Q: What does HSE give for Al$_6$NiRuTi$_4$ [Imm2]?
A: The computed VBM–CBM gap is 0.00 eV.

Q: What does PET-OMat-S (machine-learned potential) give for MgCd2ZnTe4 [R3m] (R3m order with 10% unlike pairs)?
A: The total energy with respect to the R3m configuration with 40% unlike-atom pairs is 1.059 meV per atom.

Q: What does PET-OMat-S (machine-learned potential) give for La8Sb2Te4SeS [C2/m]?
A: The bulk modulus K is 56 GPa.

Q: What does PBEsol+U give for CuBi3O6 [P2/m]?
A: The atomic volume is 14.4 Å3/atom.

Task: estimate the GGA-PBEsol result for RhSn$_2$ [Pnma].
Answer: formation energy from the elements -0.34 eV atom⁻¹

Q: What does GGA-PBEsol give for MgAgAlSe3 [Cm] (Cm order with 57% unlike pairs) (remark: doubtful: it relaxed to a cell whose proportions differ from the given one's by over 8%)?
A: The formation energy from the elements is -0.70 eV atom⁻¹.

Task: estimate the mBEEF result for O$_6$PbTeTi [P$\bar{6}$c2].
Answer: atomic volume 14.2 Å3/atom

Task: estimate the PET-OMat-S (machine-learned potential) result for InTi$_3$ [Cmcm].
Answer: formation energy from the elements -0.14 eV atom⁻¹

Task: estimate the r²SCAN result for anti-rutile dititanium nitride (+1.2% (100) biaxial strain).
Answer: computed VBM–CBM gap 0.00 eV

Q: What does GGA-PBEsol give for Co$_2$Ga$_2$IrMn$_2$Pd [P$\bar{4}$m2] (+1.2% (001) biaxial strain)?
A: The average DOS within approximately ±0.2 eV of the Fermi level is 0.382 states/eV per atom, the spin polarization near E$_F$ is 57.27 %, the largest atomic spin magnetic moment is 3.220 μB, the E$_{strain}$ is 2.232 meV per atom and the direction-averaged in-plane stress σ$_{ip}$ (positive for tension) is 2.519 GPa.

Task: estimate the HSE result for MnNd$_2$O$_4$ [I4/mmm].
Answer: net spin moment 1.29 μB per atom

Task: estimate the r²SCAN result for Fe$_4$MnNi$_2$Pt$_4$Ru [P4mm].
Answer: net spin moment 1.76 μB per atom

Q: What does r²SCAN give for A15 Mo3Al [Pm-3n] (+2.25% biaxial strain in the (111) plane, other dimensions held)?
A: The mean nearest-neighbour distance is 2.583 Å, the shortest Mo–neighbor distance in the first coordination shell is 2.512 Å and the first-shell Mo bond distance (max.) is 3.107 Å.

Q: What does rMS-RPBEl give for Ta3TiMn8Ga4 [Pm-3m] (remark: doubtful: it includes the strain energy of another functional's geometry)?
A: The formation energy from the elements is -0.22 eV atom⁻¹.

Q: What does SG4 give for Mo$_{15}$Ru [Pm$\bar{3}$m]?
A: The average DOS within approximately ±0.4 eV of the Fermi level is 0.793 states/eV per atom.

Task: estimate the r²SCAN result for FePd$_7$ [Fm$\bar{3}$m].
Answer: net spin moment 0.75 μB per atom

Task: estimate the r²SCAN result for SbAsTe3 [P21/m] (remark: doubtful).
Answer: CBM effective mass 0.11 m0

Task: estimate the GGA-PBEsol result for InBN2 [P3m1].
Answer: lowest q = 0 optical phonon frequency ν$_{opt}$ (minus sign if imaginary) 175.1 cm^-1

Task: estimate the r²SCAN result for Ca$_2$InO$_6$W [Fm$\bar{3}$m] (at p = 8 GPa).
Answer: atomic volume 12.6 Å3/atom

Task: estimate the Stillinger-Weber (force field) result for Cd$_5$Se$_2$Te$_5$Zn$_2$ [R3m] (+2.4% [0001] uniaxial strain).
Answer: atomic volume 30.8 Å3/atom

Task: estimate the GFN1-xTB (tight binding) result for B3 beryllium telluride (ε = +2.4% along [110], all other strain components zero).
Answer: E$_{strain}$ 6.593 meV per atom and σ$_{uniaxial}$ (tensile > 0) 4.022 GPa

Q: What does SevenNet-0 (machine-learned potential) give for Cu$_3$Li [Pm$\bar{3}$m]?
A: The formation energy from the elements is -0.05 eV atom⁻¹.

Q: What does r²SCAN give for Al$_5$CuMn$_4$ [P4/mmm]?
A: The formation energy from the elements is -0.31 eV atom⁻¹.

Task: estimate the GGA-PBEsol result for Al$_6$IrRhW$_4$ [P$\bar{3}$m1].
Answer: atomic volume 14.3 Å3/atom

Q: What does GW (G0W0@r2SCAN) give for Al$_2$Ga$_6$S$_3$Se$_5$ [P3m1] (at p = 4 GPa)?
A: The computed VBM–CBM gap is 1.61 eV.

Q: What does HSE give for C$_{10}$H$_{14}$FeN$_4$O$_{12}$ [P$\bar{1}$]?
A: The largest atomic spin magnetic moment is 3.608 μB.

Task: estimate the M06-SX result for Al$_6$AsNP$_4$ [P3m1] (at p = 8 GPa).
Answer: computed minimum direct band gap 1.230 eV and median photon energy hν for optical transitions 6.143 eV

Q: What does r²SCAN give for L12-ordered AgCu$_3$?
A: The lowest q = 0 optical phonon frequency ν$_{opt}$ (minus sign if imaginary) is 126.5 cm^-1.

Task: estimate the OFR2 result for ScB3N4 [Amm2] (Ima2 order).
Answer: reflectivity at 589 nm 22.30 %, index of refraction n for 589 nm light 2.786, k at 589 nm 0.097 and index of refraction n for 193 nm light 2.478

Q: What does GGA-PBEsol give for CaSe$_2$ [Pna2$_1$]?
A: The directionally averaged hole effective mass (harmonic mean) is 0.356 m0.

Q: What does GGA-PBEsol give for Al$_4$AsGa$_2$Sb$_5$ [P3m1]?
A: The arithmetic mean of the Voigt and Reuss shear moduli is 30.95 GPa, the isotropic Young's modulus in the Voigt–Reuss–Hill (VRH) scheme is 78.31 GPa, the elastic stiffness constant C$_{11}$ is 102.2 GPa, the elastic stiffness constant C$_{12}$ is 35.15 GPa and the elastic stiffness constant C$_{13}$ is 29.34 GPa.

Q: What does GGA-PBEsol give for germanium diselenide [I$\bar{4}$2d] (+1.6% (001) biaxial strain)?
A: The computed minimum direct band gap is 1.641 eV.
Experiment gives unstrained GeSe2 (P21/c) a band gap of 2.5 eV (crystalline).